Computed values

Cp adsorbed on Ni-terminated δ-Ni2Si(100) (axes b < a < c) was studied in rev-vdW-DF2, where its shortest bond from adsorbate C to surface Ni equals 2.07 Å and its longest C-C bond length within the adsorbate equals 1.46 Å.

Ag on Si's site in alpha-quartz SiO2 in P3221 (charge 0, spin 1/2, about C2 symmetry, nucleus: Si with 4 O at 1.60 to 1.62 Å, 3.6 Å from the atom with the most spin, mean of 2 alike) was studied in PBEsol on HSE06 geometries (remark: HSE06, which gave the structure, may spread the hole too far; the isotropic part lacks core polarization), where its isotropic ²⁹Si hyperfine coupling a equals -5.18 MHz and its axial ²⁹Si hyperfine coupling b (A∥ = a + 2b) equals -0.61 MHz.

An O atom (bonded to 4 Zn; 3.12 Å from the defect) at interstitial H (charge -1; as a hydroxyl; nearest metals Ga at 2.3 Å, Ga at 2.5 Å, Ga at 2.6 Å, Zn at 3.1 Å and Zn at 3.1 Å) in amorphous Ga-Zn oxide (Ga:Zn = 1:2) was studied in HSE06 on r2SCAN geometries (remark: such values missed their lab check; a learned potential made the glass; metals trap two of the electrons, and in HSE06 such forms are almost never as stable as charge +1), where its quadrupole coupling C_Q of ¹⁷O equals 4.99 MHz.

the reaction Si(CH3)3(N(C(CH3)(NCH3))(CH3))* → Si(CH3)2(N(C(CH3)(NCH3))(CH3))* + CH3* on Ir(111) was studied in rev-vdW-DF2 (remark: this method missed its lab check), where its activation barrier from the adsorbed reactant equals 0.66 eV and its energy of the transition state relative to the gas-phase reactant equals -1.31 eV.

Within r2SCAN+rVV10, SiMe3(NHSiMe3) adsorbed on 4H-SiC(0001), with one H on each top Si atom (molecularly adsorbed at 0.64 per nm²) is found to have a net Bader charge on the adsorbate of -0.01 e and a vacuum level shift on adsorption of 0.07 eV.

Within rev-vdW-DF2//r2SCAN+rVV10, the reaction [C2H5O]* + Hf(MeCp)2Me(OMe) → Me* + [C2H5O]Hf(MeCp)2(OMe) (Hf(MeCp)2Me(OMe) = methoxo(methyl)bis(methylcyclopentadienyl)hafnium) at a full inhibitor layer of ethanol (bound by EtOH → C2H5O* + ½ H2; 5.7 per nm²) on clean Ru(0001) surface (1.57 nm² supercell) (remark: not checked against measurements; the separated products may be too high) is found to have a reaction energy (from the separated reactants to the separated products) of -0.14 eV.

Pca2₁ Hf0.5Zr0.5O2 with 6.25% Ti on the cation sites (uniform switching through the tetragonal structure, (001) film, ε_biax = -1%, one quasirandom Hf15Zr15Ti2O64 cell) was studied in LDA (remark: not checked against measurements), where its switching barrier equals 58.7 meV per formula unit, its energy of the reversed state relative to the start, with the dopants left in place equals 2.4 meV per formula unit and its spontaneous polarization (half the charge switched along c) equals 60.4 μC/cm².

Within HSE06, a Ge vacancy near the interface of SiO2 on relaxed Si0.75Ge0.25(001) (at a depth of 7.9 Å in the Si0.75Ge0.25 from interface 1, with 1 Ge + 3 Si as nearest neighbors) (remark: one site in one model; one charge is only metastable; this method missed its lab check) is found to have a vertical level above valence band of Si0.75Ge0.25 (charge +2 to +1) of -0.18 eV, a relaxation energy after the vertical transition (charge +2 to +1) of 0.15 eV, a vertical level above valence band of Si0.75Ge0.25 (charge +1 to +2) of -0.49 eV, a relaxation energy after the vertical transition (charge +1 to +2) of 0.17 eV and a mass-weighted displacement ΔQ between the charge states (+2/+1) of 3.0 amu^½ Å.